Calculated properties

| crystal | case | method | remark | result |
|---|---|---|---|---|
| bare rutile TiO2(110) | ordered monolayer of the amine C10H6F17N (R-NH2 → RNH2*, R = 1H,1H,2H,2H-perfluorodecyl), 3.49 molecules/nm², 2 per cell | optB88-vdW on rev-vdW-DF2 geometries | not checked against measurements; sensitive to the slab's thickness | per-molecule reaction energy ΔEr (from the uncoated surface and gaseous reactant, ΔEr < 0 favorable) -2.39 eV |
| bare Pt(111) | ordered monolayer of the carboxylic acid C7H5F9O2 (R-COOH → RCOO* + ½ H2, R = 1H,1H,2H,2H-perfluorohexyl), 2.5 molecules per nm², 1 per cell | BEEF-vdW on rev-vdW-DF2 geometries | not checked against measurements | per-molecule reaction energy ΔEr (from the uncoated surface and gaseous reactant, ΔEr < 0 favorable) -0.37 eV; work function Φ of the uncoated substrate 5.91 eV |
| bare WC(0001), ending in W | ordered monolayer of the amine C4H11N (R-NH2 → RNH2*, R = butyl), 4.55 molecules per nm², 1 per cell | rev-vdW-DF2 | not checked against measurements | per-molecule reaction energy ΔEr (from the uncoated surface and gaseous reactant, ΔEr < 0 favorable) -1.40 eV; ΔE_rxn per unit area (vs uncoated surface + gas, negative if exothermic) -6.4 eV/nm²; work function Φ of the uncoated substrate 5.12 eV |
| uncoated AlN(10-10) substrate | ordered monolayer of the phosphonic acid C6H7O3P (R-PO(OH)2 → RPO3H* + H*, R = phenyl, H* on a surface anion), 3.24 molecules/nm², 1 per cell | BEEF-vdW on rev-vdW-DF2 geometries | not checked against measurements; protons moved, so the layer isn't quite the equation's product | per-molecule reaction energy ΔEr (from the uncoated surface and gaseous reactant, ΔEr < 0 favorable) -6.49 eV |